| Crystal | Space group | measured | Method | Result |
|---|---|---|---|---|
| InGa3BAs5 | R3m | - | PET-MAD-S 1.6 (machine-learned potential) | lowest q = 0 optical phonon frequency ν_opt (minus sign if imaginary) 39.78 cm-1 |
| lutetium iodide (LuI3) | P63/m | LuI3 (BiI3 type, R-3): density = 5.6 g/cm³ (single crystal) | r²SCAN+D3(BJ) | D_calc 5.370 g/cm^3; mean NN distance 3.006 Å; a-axis lattice constant 10.04 Å; c-axis lattice parameter 3.940 Å; ⟨dNN⟩ (I site, 2-fold coordination) 3.006 Å |